Computed values

[r²SCAN] Cr2 W1 (#194), (10-10)-oriented surface, 4.1 Å slab: average distance from each atom to its closest neighbor = 2.282 Å, slab thickness d between the centres of the outermost atoms = 2.213 Å, min. internuclear distance = 2.173 Å
[MACE-MPA-0 (machine-learned potential)] Mo1 O12 Y6 (#148): Hill shear modulus = 60.40 GPa, VRH Young's modulus = 157.8 GPa, C11 = 208.7 GPa, C12 = 107.6 GPa, C13 = 86.90 GPa, C33 = 244.2 GPa
[PBEsol] PdNiAu6 (I4/mmm), (100) surface, 6.0 Å film: surface formation energy = 1.43 J/m²
[HSE06] Hg1 S2 Te3 Zn4 (#160), (11-20)-oriented surface, 8.3 Å slab: ionisation energy = 5.76 eV
[GFN1-xTB (tight binding)] C2 Ge5 Si6 Sn1 (#1): density of electronic states g(E) within roughly 0.4 eV on either side of the Fermi level = 0.124 states/eV per atom
[PBEsol] Co1 In1 Sc3 (#194), (10-10)-oriented surface, 5.9 Å slab: density of electronic states g(E) within roughly 0.2 eV on either side of the Fermi level = 1.410 states/eV per atom
[HLE17] Co1 Cu1 H6 K2 (#164), (11-20)-oriented surface, 5.6 Å slab: ionisation energy = 4.34 eV
[HSE12s] B1 P2 Ru3 Sc3 (#189), (10-10)-oriented surface, 22.6 Å slab: computed energy band gap = 0.00 eV
[r²SCAN] TlHgCl3 (Pnma), (010) surface, 6.4 Å film: ionisation energy = 7.10 eV
[r²SCAN] Ag1 F2 Rb1 (#166), (10-10)-oriented surface, 4.7 Å slab: ionisation energy = 4.67 eV
[PBEsol] N1 V2 Zn1 (#166), (11-20)-oriented surface, 7.1 Å slab: electron work function = 3.81 eV
[HISS] Ba1 Co4 P4 Y1 (#123), (101)-oriented surface, 7.0 Å slab: density of electronic states g(E) within roughly 0.2 eV on either side of the Fermi level = 0.160 states/eV per atom
[sX-LDA] Cd2 Hg1 S2 Te1 (#119), (100)-oriented surface, 8.6 Å slab: electron affinity (EA) = 4.54 eV
[PBEsol+DMFT] CrPt7 (Fm-3m): maximum dynamically screened moment of a d shell in the paramagnetic state = 4.026 μ_B, max. d-shell μ_inst = 4.161 μ_B
[PBEsol] Mo5 Ta1 (#164), (11-20)-oriented surface, 6.7 Å slab: surface formation energy = 3.22 J/m²
[PBEsol] Cu2CdGeS4 (I-42m), (100) surface, 8.2 Å film: ionisation energy = 5.75 eV